DFT results

## clean NiAl(110) slab, surface Ni atom (bonded to 6 Al and 4 Ni, and to Br of the adsorbate; 0.2 Å below the adsorbate-free surface's top heavy atom; one of 2 alike) beside reacted SiBr4 (split into Br3Si (on Al and Ni) and Br (on Al and Ni)), coverage 1.08 per nm²
r²SCAN ΔSCF on r²SCAN+rVV10 geometries results
remark: its lab check passed, but had no case like this; other products may be lower
BE(Ni 2p3/2) relative to the Fermi edge with single-line experimental calibration: 852.52 eV
Ni 2p3/2 CLS relative to the substrate component: -0.35 eV
initial-state contribution to the Ni 2p3/2 core-level shift relative to the substrate peak: -0.32 eV
Ni 2p3/2 XPS shift due to final-state effects, measured from the substrate's own peak: -0.03 eV

## clean NiSi(010) (Pnma setting, b the shortest axis), surface Ni atom (bonded to H and 4 Si, and to B of the adsorbate; 0.2 Å above the adsorbate-free surface's top heavy atom) beside reacted B2H6 (split into B2H5 (on Ni and Si) and H (on Si)), coverage 0.89 per nm²
r²SCAN ΔSCF on r²SCAN+rVV10 geometries results
remark: its lab check passed, but had no case like this; the thin slab distorts; the surface is metastable, as it has a lower form; its calibration, in a metal, may not carry over; other products may be lower
BE(Ni 2p3/2) relative to the Fermi edge with single-line experimental calibration: 853.08 eV